Computed values

W₃Ti (space group Pm3̄n) by MACE-MPA-0 (machine-learned potential) => volume 16.3 Å³/atom